First-principles data

According to r2SCAN meta-GGA, ordered Ga0.2Al0.8As0.4Sb0.6 (#119) has a volume of 26.7 Å³ per atom.

According to DFT (PBEsol), a (10-10) slab of HfCuZn (#189) (11.7 Å thick film) has a surface energy of 2.37 J/m².

According to r2SCAN meta-GGA, Al6P2As3Sb (#156) has a lattice constant a of 4.012 Å and a lattice constant c of 19.86 Å.

According to DFT (PBEsol), TiNi2CuAl2 (#38) has a formation energy of -0.43 eV per atom.

According to r2SCAN meta-GGA, the neutral Ge vacancy (V(Ge)) (site 5 of 8) in SnGe8C (#8) (30-site supercell, all Δμ = 0 relative to the elemental phases) (remark: doubtful: the cells may differ in a second way, such as a distortion that only some of them made, so their differences needn't come from the stated change) has a formation energy of -0.01 eV.

According to HSE06 hybrid DFT, Sc2InSe (R-3m) has a density of states within about 0.2 eV of the Fermi level of 0.444 states/eV per atom and a mean Fermi velocity of 5.034 10⁵ m/s.

According to HSE06+D3(BJ), PdSnS4 (#12) has a calculated widest gap near the Fermi level of 1.188 eV and a calculated gap between filled and empty levels of 1.188 eV.

According to HSE06 hybrid DFT, a (010) slab of FrCuAs (#12) (6.2 Å thick film) has an ionization potential of 3.26 eV.